Computed values

| Crystal | Space group | System | Functional | Remark | Result |
|---|---|---|---|---|---|
| tetragonal In2NiPtLa | P4/nmm, #129 | - | DFT (PBEsol) | doubtful | density of electronic states g(E) within roughly 0.2 eV on either side of the Fermi level 0.752 states/eV per atom |
| monoclinic Ni2Pt3Fe2 | Cm, #8 | -2% biaxial strain in the (010) plane | DFT (PBEsol) | - | density of electronic states g(E) within roughly 0.2 eV on either side of the Fermi level 1.027 states/eV per atom; spin polarization P close to the Fermi level -44.87 %; maximum atom-resolved spin moment 2.873 Bohr magnetons; energy difference ΔE with respect to the unstrained lattice 14.31 meV per atom; mean biaxial stress (tension positive) -8.414 GPa |
| trigonal Al2Ni3PdTa2 | P3m1, #156 | - | WC | doubtful: the average over energy may be far from the value at the Fermi level itself, and can even change the other way | density of electronic states g(E) within roughly 0.2 eV on either side of the Fermi level 0.544 states/eV per atom |
| Pt2Pd3 | I4/mmm | - | AM05 | - | density of electronic states g(E) within roughly 0.2 eV on either side of the Fermi level 1.941 states/eV per atom |
| orthorhombic BiSc5Se4 | Immm, #71 | - | SCAN+rVV10 | - | density of electronic states g(E) within roughly 0.2 eV on either side of the Fermi level 0.554 states/eV per atom |
| orthorhombic PtFe8Pd | Cmmm, #65 | - | DFT (PBEsol) | - | density of electronic states g(E) within roughly 0.2 eV on either side of the Fermi level 0.918 states/eV per atom; spin polarization P close to the Fermi level -4.98 %; maximum atom-resolved spin moment 2.640 Bohr magnetons |
| Sc4TaP5 | Immm | - | HSE06 hybrid DFT | - | density of electronic states g(E) within roughly 0.2 eV on either side of the Fermi level 0.176 states/eV per atom |
| monoclinic Zn4Ru2Y3 | C2/m, #12 | +1% biaxial strain in the (001) plane | r2SCAN meta-GGA | - | density of electronic states g(E) within roughly 0.2 eV on either side of the Fermi level 0.592 states/eV per atom; energy difference ΔE with respect to the unstrained lattice 1.421 meV per atom; mean biaxial stress (tension positive) 1.110 GPa |
| orthorhombic Sn2Mn2Ca | Fmmm, #69 | on the lattice of CaAg2Sn2 | DFT (PBEsol) | - | density of electronic states g(E) within roughly 0.2 eV on either side of the Fermi level 0.771 states/eV per atom; spin polarization P close to the Fermi level -25.40 %; maximum atom-resolved spin moment 3.300 Bohr magnetons |
| monoclinic InCo | C2/m, #12 | - | r2SCAN meta-GGA | - | density of electronic states g(E) within roughly 0.2 eV on either side of the Fermi level 0.486 states/eV per atom; spin polarization P close to the Fermi level -26.95 %; maximum atom-resolved spin moment 1.782 Bohr magnetons |
| rhombohedral InAgSeTe | R3m, #160 | +1.2% biaxial strain in the (0001) plane | LAK | - | density of electronic states g(E) within roughly 0.2 eV on either side of the Fermi level 0.236 states/eV per atom |
| tetragonal Be2GeSiBi4 | I-4, #82 | - | SCAN | - | density of electronic states g(E) within roughly 0.2 eV on either side of the Fermi level 0.049 states/eV per atom |